Computed values

ErSi in contact with Si(100), with segregated N by r2SCAN with HSE06 band edges (remark: this method failed its lab check; 4f levels left out) -> electron barrier 0.39 eV, hole barrier 0.73 eV
YVO4(100) with a MoB2(01-12) overlayer by r2SCAN+rVV10 with HSE06 band edges (remark: this method failed a lab check: a barrier's change between two metals on one substrate) -> electron barrier 0.37 eV, hole barrier 4.08 eV